Simulation summary

1. O-deficient orthorhombic Pca2_1 HfO2 with uncompensated vacancies on 6.25% of the O sites, stress-free Hf32O60 supercell, uniform polarization switching with interchange of the polar and nonpolar layers: GGA-PBEsol (remark: not checked against measurements) switching barrier 70.8 meV per formula unit, energy of the reversed state relative to the start, with the dopants left in place 20.3 meV per formula unit, spontaneous polarization (half the charge switched along c) 55.6 μC/cm²
2. Ir [Fm-3m], free-standing 0.67 nm thick (111) film, 3 atomic layers: PBEsol on rescaled r²SCAN geometries (remark: not checked against measurements) excess energy over the bulk crystal (0 K) 0.713 eV/atom, excess energy per nominal surface area (0 K) 2.69 J/m²
3. amorphous InGaZnO4 of low density (4.75 g/cm³), Zn atom (bonded to 4 O at 1.92 to 2.07 Å), defect-free, quenched sample 7: r²SCAN (remark: such values missed their lab check; a learned potential made the glass) quadrupole coupling C_Q of ⁶⁷Zn 44.5 MHz, field-gradient asymmetry η 0.31
4. the aqueous cleavage of the Ge-O bond of GeH2(SiH3)-OH (a cluster model of SiGe) by acid hydrolysis with H3O⁺, 3 further explicit waters, etchant at 1 mol/L, associative path: ωB97M-V/C-PCM//B3LYP-D4 (remark: this method missed its lab check; the change with temperature is unreliable) log10 of the Eyring rate per bond in s⁻¹ (80 °C, 1 mol/L of etchant) 6.6, log10 of the Eyring rate per bond in s⁻¹ (160 °C, 1 mol/L of etchant) 6.0
5. amorphous Al2O3 surface bearing 7.2 OH groups per nm², full inhibitor layer of octylphosphonic acid (bound by OctPO3H2 → OctPO3H2*), grafting density 4.5 molecules/nm², 1.11 nm² simulation cell: transition-state theory on r²SCAN+rVV10 (remark: this method missed its lab check on layers' densities and losses; one patch of a glass that a learned potential made; some protons have moved; the slab has a lower form) log10 of the rate constant of molecular desorption in s⁻¹ (150 °C) -1.0, log10 of the rate constant of molecular desorption in s⁻¹ (250 °C) 3.5, log10 of the rate constant of molecular desorption in s⁻¹ (350 °C) 6.6, log10 of the rate constant of molecular desorption in s⁻¹ (450 °C) 8.8
6. extra Sb atom in FSG dielectric (SiOF) (7% F), net charge -1, Fermi energy at midgap, cell average over ground-state sites: r²SCAN+rVV10 on r²SCAN geometries (remark: not checked against measurements; the glass is a bond-switching model) solution energy (against bulk Sb) 4.78 eV, solution energy (against a free Sb atom) 1.99 eV
7. diamond cubic Si [Fd-3m], Co on Si's site, with the pure elements as reservoirs: HSE (remark: a hybrid suits this metal reservoir poorly; not checked against measurements) formation energy with Fermi level in mid gap 2.10 eV, most stable charge with Fermi level in mid gap 0.00 e, formation energy with Fermi level at valence band top (charge +1) 1.97 eV, formation energy with Fermi level at valence band top (charge 0) 2.10 eV, formation energy with Fermi level at valence band top (charge -1) 2.87 eV
8. hexagonal Ru (ruthenium) [P63/mmc], off-center F on the Ru site: RPBE (remark: not checked against measurements) formation energy relative to that of F's most stable site 0.00 eV
9. Te–Au pair (neutral atoms, isolated), lowest state found, impact parameter b = 0, vs. Ecm: scalar-relativistic PBE0 (remark: not checked against measurements) distance of closest approach (at 1000 eV) 0.770 Å, distance of closest approach (at 3000 eV) 0.567 Å
10. gaseous FeBr(CO)2, name: bromodicarbonyliron: B2GP-PLYP-D3(BJ)//ωB97X-D3(BJ) (remark: not checked against measurements; a ground state's spin is unsure; spin-contaminated) vertical ionization energy 8.19 eV, adiabatic ionization energy 7.76 eV, vertical electron affinity 1.51 eV, adiabatic electron affinity 1.96 eV
11. gaseous CF2ClI, name: chlorodifluoroiodomethane: ωB97M-V//ωB97X-D3(BJ) I 5p share of the orbital emptied by vertical ionization 91 %, Cl 3p share of the orbital emptied by vertical ionization 8 %, root-mean-square radius of the orbital emptied by vertical ionization 1.7 Å
12. Si–O bond cleavage in the low-k organosilicate cluster model Si(OSiH3)2(CH3)–OSiH3 by HF with H3PO4 in aqueous solution, associative route in 1 M pre-associated etchant with 3 extra explicit solvent waters: LC-ωPBE-D3(BJ)/SMD//B3LYP-D4 (remark: this method missed its lab check; the change with temperature is unreliable) log10 of the Eyring rate per bond in s⁻¹ (80 °C, 1 mol/L of preassociated etchant) 0.0, log10 of the Eyring rate per bond in s⁻¹ (160 °C, 1 mol/L of preassociated etchant) 0.4